With r2SCAN+rVV10 with HSE06 band edges, we obtain for the CaF2 (110)/La2Zr2O7 (110) interface an Ev(CaF2) - Ev(La2Zr2O7) of -2.39 eV and an Ec(CaF2) - Ec(La2Zr2O7) of 1.56 eV.